ZnO (wurtzite), Ti content 4.17% of cation sites, compensating cation vacancies 4.17% of cation sites, zero pressure, one Zn44Ti2O48 SQS | r2SCAN (remark: not checked against measurements) | open-circuit longitudinal sound velocity along the c axis: 6.08 km/s
cation-deficient wurtzite Al0.67Sc0.33N with 4.17% of cation sites vacant to compensate O on 12.5% of anion sites, zero pressure, one Al30Sc16N42O6 SQS | HSE06 | open-circuit longitudinal sound velocity along the c axis: 8.52 km/s
lutetium-doped wurtzite AlN (50% of cation sites), zero pressure, one Al24Lu24N48 SQS | PBEsol | open-circuit longitudinal sound velocity along the c axis: 5.40 km/s
gadolinium-doped wurtzite Al0.67Sc0.33N (12.5% of cation sites), zero pressure, one Al26Sc16Gd6N48 SQS | PBEsol | open-circuit longitudinal sound velocity along the c axis: 7.29 km/s
wurtzite GaN with Lu on 8.33% of the cation sites, (0001) film at +2% biaxial strain, one quasi-random Ga44Lu4N48 cell | LDA (remark: not checked against measurements) | open-circuit longitudinal sound velocity along the c axis: 7.06 km/s
gadolinium-doped wurtzite AlN (33.3% of cation sites), (0001) film, -2% epitaxial strain, one Al32Gd16N48 SQS supercell | r2SCAN (remark: not checked against measurements) | open-circuit longitudinal sound velocity along the c axis: 7.07 km/s
gadolinium-doped wurtzite Ga0.75Sc0.25N (4.17% of cation sites), zero pressure, one Ga34Sc12Gd2N48 SQS | HSE06 (remark: not checked against measurements) | open-circuit longitudinal sound velocity along the c axis: 7.07 km/s
gallium-doped wurtzite Al0.75Sc0.25N (8.33% of cation sites), (0001) film, +1% epitaxial strain, one Al32Sc12Ga4N48 SQS supercell | r²SCAN+rVV10 (remark: not checked against measurements) | open-circuit longitudinal sound velocity along the c axis: 8.92 km/s
Ca-Sn co-doped wurtzite AlN with 8.33% Ca and 8.33% Sn on the cation sites, zero pressure, one Al40Ca4Sn4N48 SQS | PBEsol | open-circuit longitudinal sound velocity along the c axis: 9.31 km/s
Ca-Ti co-doped wurtzite AlN with 16.7% Ca and 16.7% Ti on the cation sites, (0001) film, +1% epitaxial strain, one Al32Ca8Ti8N48 SQS supercell | r²SCAN+rVV10 (remark: not checked against measurements) | open-circuit longitudinal sound velocity along the c axis: 8.71 km/s
Ca-Si co-doped wurtzite AlN with 8.33% Ca and 8.33% Si on the cation sites, zero pressure, one Al40Ca4Si4N48 SQS | PBEsol | open-circuit longitudinal sound velocity along the c axis: 10.16 km/s
Be-Hf co-doped wurtzite GaN with 25% Be and 25% Hf on the cation sites, zero pressure, one Ga24Be12Hf12N48 SQS | LDA (remark: not checked against measurements) | open-circuit longitudinal sound velocity along the c axis: 6.14 km/s
w-AlN with Mg at 12.5% of the metal sites and charge-balancing vacancies at 4.17% of the N sites, zero pressure, one Al42Mg6N46 SQS | LDA | open-circuit longitudinal sound velocity along the c axis: 10.12 km/s
Mg-Zr co-doped wurtzite AlN with 8.33% Mg and 8.33% Zr on the cation sites, (0001) film, 0% epitaxial strain, one Al40Mg4Zr4N48 SQS supercell | r2SCAN (remark: not checked against measurements) | open-circuit longitudinal sound velocity along the c axis: 9.85 km/s
Mg-Zr co-doped wurtzite AlN with 12.5% Mg and 12.5% Zr on the cation sites, zero pressure, one Al36Mg6Zr6N48 SQS | HSE06 | open-circuit longitudinal sound velocity along the c axis: 9.08 km/s
wurtzite GaN with Sb on 25% of the cation sites, stress-free, one quasi-random Ga36Sb12N48 cell | PBEsol (remark: not checked against measurements; the gap is narrow, which makes responses unsure) | open-circuit longitudinal sound velocity along the c axis: 6.41 km/s
w-GaN with Ca at 6.25% of the metal sites and charge-balancing vacancies at 2.08% of the N sites, zero pressure, one Ga45Ca3N47 SQS | PBEsol (remark: not checked against measurements) | open-circuit longitudinal sound velocity along the c axis: 7.49 km/s
gallium-doped wurtzite Al0.67Sc0.33N (8.33% of cation sites), (0001) film, -2% epitaxial strain, one Al28Sc16Ga4N48 SQS supercell | r²SCAN+rVV10 (remark: not checked against measurements) | open-circuit longitudinal sound velocity along the c axis: 8.96 km/s
antimony-doped wurtzite GaN (33.3% of cation sites), zero pressure, one Ga32Sb16N48 SQS | PBEsol (remark: not checked against measurements) | open-circuit longitudinal sound velocity along the c axis: 5.06 km/s
Ca-Hf co-doped wurtzite AlN with 8.33% Ca and 8.33% Hf on the cation sites, (0001) film, +3% epitaxial strain, one Al40Ca4Hf4N48 SQS supercell | LDA (remark: not checked against measurements) | open-circuit longitudinal sound velocity along the c axis: 8.17 km/s
antimony-doped wurtzite GaN (4.17% of cation sites), zero pressure, one Ga46Sb2N48 SQS | PBEsol (remark: not checked against measurements) | open-circuit longitudinal sound velocity along the c axis: 7.47 km/s
Al0.75Sc0.25N (wurtzite), Ge content 12.5% of cation sites, compensating cation vacancies 4.17% of cation sites, zero pressure, one Al28Sc12Ge6N48 SQS | r2SCAN | open-circuit longitudinal sound velocity along the c axis: 8.70 km/s
Mg-Hf co-doped wurtzite AlN with 16.7% Mg and 16.7% Hf on the cation sites, (0001) film, +2% epitaxial strain, one Al32Mg8Hf8N48 SQS supercell | LDA (remark: not checked against measurements) | open-circuit longitudinal sound velocity along the c axis: 7.23 km/s
wurtzite AlN with In on 12.5% of the cation sites and La on 12.5% of the cation sites, stress-free, one quasi-random Al36In6La6N48 cell | LDA | open-circuit longitudinal sound velocity along the c axis: 8.14 km/s
wurtzite AlN with Sc on 50% of the cation sites, with the dopants confined to every second basal plane, stress-free, Al24Sc24N48 cell | HSE06 | open-circuit longitudinal sound velocity along the c axis: 8.37 km/s
AlN (wurtzite), Ge content 6.25% of cation sites, compensating cation vacancies 2.08% of cation sites, zero pressure, one Al44Ge3N48 SQS | LDA | open-circuit longitudinal sound velocity along the c axis: 10.47 km/s
boron-doped wurtzite AlN (4.17% of cation sites), (0001) film, +3% epitaxial strain, one Al46B2N48 SQS supercell | r2SCAN (remark: not checked against measurements) | open-circuit longitudinal sound velocity along the c axis: 10.57 km/s
wurtzite-type AlN with Sc substituting 33.3% of the cations in c-axis-oriented columns, fully relaxed Al32Sc16N48 supercell | r²SCAN+rVV10 | open-circuit longitudinal sound velocity along the c axis: 9.07 km/s
wurtzite AlN with Zn on 16.7% of the cation sites and Ta on 8.33% of the cation sites, stress-free, one quasi-random Al36Zn8Ta4N48 cell | LDA | open-circuit longitudinal sound velocity along the c axis: 8.57 km/s
wurtzite GaN with Sr on 12.5% of the cation sites and Zr on 12.5% of the cation sites, stress-free, one quasi-random Ga36Sr6Zr6N48 cell | LDA (remark: not checked against measurements) | open-circuit longitudinal sound velocity along the c axis: 6.69 km/s
gadolinium-doped wurtzite GaN (8.33% of cation sites), (0001) film, 0% epitaxial strain, one Ga44Gd4N48 SQS supercell | PBEsol (remark: not checked against measurements) | open-circuit longitudinal sound velocity along the c axis: 7.15 km/s
scandium-doped wurtzite AlN (27.1% of cation sites), (0001) film, -1% epitaxial strain, one Al35Sc13N48 SQS supercell | LDA (remark: not checked against measurements) | open-circuit longitudinal sound velocity along the c axis: 9.21 km/s